Crystal  Symmetry  System  Functional  Remark  Result
niobium digermanide (NbGe2)  No. 139  -  BEEF-vdW  -  volume 16.6 Å³ per atom
BaMgPO4F  No. 15  -  r2SCAN  doubtful  hole effective mass (harmonic mean over directions) 2.282 m_0
Fr2BaSrF6  No. 225  +2% biaxial strain in the (111) plane, other dimensions held  r2SCAN  without LO-TO splitting  maximum zone-center phonon frequency (no LO-TO splitting) 403 cm⁻¹
Heusler FeCo2Ge  Fm-3m  -  MACE-MPA-0 (machine-learned potential)  -  volume 11.8 Å³ per atom
Al5AsSb4  No. 44  at 2 GPa  r2SCAN  -  d_max from Sb to its first coordination shell 2.651 Å; volume change -3.119 %
MgPb4Te3SSe  No. 8  -  HSE06  -  volume 30.3 Å³ per atom
Ta5Mo  No. 65  -  EAM (force field)  without LO-TO splitting  maximum zone-center phonon frequency (no LO-TO splitting) 194 cm⁻¹
Cu6Si2N  Fm-3m  -  PBEsol  -  volume 11.6 Å³ per atom